Computed values

formula, space group, case, functional, remark, maximum zone-center phonon frequency (no LO-TO splitting) [1/cm]
OCl₂, "I4₁/amd, tetragonal", -, HSE06+D3(BJ), without LO-TO splitting, 715
VFe4AlSi2, R-3m, -2.25% biaxial strain in the (10-10) plane, HISS, without LO-TO splitting, 456
MnPtCu₂, "I4/mmm, tetragonal", uniaxial strain ε = +1.5% along [110], PET-OMat-S (machine-learned potential), without LO-TO splitting, 227
In₅NP₄, "Imm2, orthorhombic", -, GFN1-xTB (tight binding), without LO-TO splitting, 407
ordered InP₀.₅As₀.₂₅Sb₀.₂₅, "P-42m, tetragonal", -, r²SCAN, without LO-TO splitting, 294
AlGeO₃, "P-31m, trigonal", under 5 GPa pressure, GGA-PBEsol, without LO-TO splitting, 817
CrB-type tantalum monoboride, -, uniaxial strain ε = +1.5% along [001], optB88-vdW, without LO-TO splitting, 559
ordered SrZn₁.₅Cd₀.₅O₃, "C2, monoclinic", -, HSE, without LO-TO splitting, 628